DFT results

| Formula | Space group | System | Functional | Result |
|---|---|---|---|---|
| AlBN2 | - | 2D slab | PET-OMat-S (machine-learned potential) | highest zone-center phonon frequency of the computed cell 1258 cm-1 |
| AlGaP2 | P-4m2 | - | PBEsol+D3(BJ) | highest zone-center phonon frequency of the computed cell 448.1 cm-1; mixing energy relative to AlP and GaP in the F-43m structure 2.691 meV/atom |
| Al2Ga2AsPSb2 | Pm | - | PBE+D3 | highest zone-center phonon frequency of the computed cell 367.9 cm-1 |
| Ga3PN2 | P-1 | - | PBEsol | highest zone-center phonon frequency of the computed cell 748.9 cm-1; mixing energy relative to GaP and GaN in the R-3m structure -1.341 meV/atom |
| Cs2RbSn3I9 | P-3m1 | - | PET-OMAD-S (machine-learned potential) | highest zone-center phonon frequency of the computed cell 130.2 cm-1 |
| Pb4Se3S | Pm-3m | - | PBEsol | highest zone-center phonon frequency of the computed cell 97.86 cm-1 |
| AlGaAs2 | P3m1 | - | PBEsol | highest zone-center phonon frequency of the computed cell 353.9 cm-1 |
| Na2LiBi3S6 | C2/m | - | r2SCAN | highest zone-center phonon frequency of the computed cell 260.0 cm-1 |
| LiS | P63/mmc | - | MACE-MPA-0 (machine-learned potential) | highest zone-center phonon frequency of the computed cell 412.6 cm-1 |
| Sn3Si | P-4m2 | - | PET-OMat-S (machine-learned potential) | highest zone-center phonon frequency of the computed cell 299.5 cm-1 |
| Cs5Sr2Bi3 | I4/mmm | - | PBE | highest zone-center phonon frequency of the computed cell 103.8 cm-1 |
| In2SbAs | P-4m2 | - | PBE | highest zone-center phonon frequency of the computed cell 185.3 cm-1; mixing energy relative to InSb and InAs in the F-43m structure 21.08 meV/atom |
| Ge2TeS | P4/mmm | - | PBEsol | highest zone-center phonon frequency of the computed cell 148.6 cm-1 |
| CdSnAsP | I212121 | - | PET-OMat-S (machine-learned potential) | highest zone-center phonon frequency of the computed cell 306.1 cm-1; mixing energy relative to CdSnAs2 and CdSnP2 in the I-42d structure 5.091 meV/atom |
| HfMoO5 | Pmc21 | - | r2SCAN | highest zone-center phonon frequency of the computed cell 1022 cm-1 |
| ThSc3 | Pm-3m | - | LDA | highest zone-center phonon frequency of the computed cell 190.0 cm-1 |
| NaLiNb2O6 | R3 | - | r2SCAN | highest zone-center phonon frequency of the computed cell 905.1 cm-1; mixing energy relative to LiNbO3 and NaNbO3 in the R3c structure 16.73 meV/atom |
| YInSc2Al2N6 | C2 | - | MACE-MPA-0+D3(BJ) (machine-learned potential) | highest zone-center phonon frequency of the computed cell 645.4 cm-1; mixing energy relative to YScAlN3 and InScAlN3 in the Imm2 structure -22.66 meV/atom |
| antifluorite Li2Se | Fm-3m | - | PBE | highest zone-center phonon frequency of the computed cell 451.1 cm-1 |
| Pb3ZrHf2O9 | Amm2 | - | MACE-MPA-0+D3(BJ) (machine-learned potential) | highest zone-center phonon frequency of the computed cell 748.8 cm-1 |
| Zr2HfNbO8 | I-42m | - | SevenNet-0 (machine-learned potential) | highest zone-center phonon frequency of the computed cell 609.6 cm-1 |
| zincblende CdS | - | - | MACE-MPA-0 (machine-learned potential) | highest zone-center phonon frequency of the computed cell 262.1 cm-1 |
| SnPbS2 | P4/mmm | - | PET-OMAD-S (machine-learned potential) | highest zone-center phonon frequency of the computed cell 139.8 cm-1 |
| HfSe3 | - | sheet | PBEsol | highest zone-center phonon frequency of the computed cell 267.8 cm-1 |
| Hg4TeSe3 | P-43m | - | PBE | highest zone-center phonon frequency of the computed cell 148.0 cm-1; mixing energy relative to HgSe and HgTe in the F-43m structure 8.234 meV/atom |
| diamond cubic Si | Fd-3m | - | PET-OMat-S (machine-learned potential) | highest zone-center phonon frequency of the computed cell 506.4 cm-1 |
| BaSr3Sn4O12 | Pmm2 | - | rigid-ion Morse (force field) | highest zone-center phonon frequency of the computed cell 862.6 cm-1; mixing energy relative to SrSnO3 and BaSnO3 in the Imma structure 3.775 meV/atom |
| Cs2AgInBr5Cl | I4mm | - | MACE-MPA-0 (machine-learned potential) | highest zone-center phonon frequency of the computed cell 198.6 cm-1 |
| GaBNP | P3m1 | - | r2SCAN | highest zone-center phonon frequency of the computed cell 868.8 cm-1 |
| InBN2 | P3m1 | - | PBEsol | highest zone-center phonon frequency of the computed cell 1136 cm-1 |
| In4As3P | P-43m | - | PBE | highest zone-center phonon frequency of the computed cell 280.6 cm-1; mixing energy relative to InAs and InP in the F-43m structure 5.515 meV/atom |
| GeHf2SnSi2N8 | Pm | - | PET-OMat-S (machine-learned potential) | highest zone-center phonon frequency of the computed cell 932.8 cm-1; mixing energy relative to GeSn3Si2N8 and GeHf3Si2N8 in the Pm structure -2.753 meV/atom |